First-principles data

Compound & System & Theory & Remark & Smallest-magnitude principal value of the ⁶⁹Ga hyperfine tensor [MHz] & Gallium-69 hyperfine parameter along the principal axis of second-strongest coupling [MHz] & ⁶⁹Ga A-tensor eigenvalue of largest magnitude [MHz] \\
\hline
wurtzite GaN & v$_\text{Ga}$-Mn$_\text{Ga}$, charge -3, spin 2, about Cs symmetry, nucleus: Ga with 4 N at 1.87 to 1.97 Å, 3.14 Å from the atom with the most spin, mean of 2 alike & HSE06 & may be spin-contaminated; the isotropic part lacks core polarization & 37.3 & 39.1 & 43.3 \\